Within GGA-PBEsol, Nb2Cu (I4/mcm) is found to have a volume of 15.7 Å³ per atom.

Within r2SCAN+rVV10, the point defect In_Ta in ferroelectric lithium tantalate (No. 161) (1 in 8) is found to have a computed widest gap near the Fermi level of 3.548 eV and a computed gap between filled and empty levels of 0.411 eV. As measured, undoped LiTaO3 (R3c) has a band gap of 4.8 eV.

Within SG4, the (11-20) surface plane of CsClF6 (No. 166) (14.3 Å film) (remark: doubtful: it includes the strain energy of another functional's geometry) is found to have a surface energy of 0.04 J/m².

Within r2SCAN+rVV10, Ti4CoAl3 (No. 8) is found to have a computed band gap of 0.00 eV.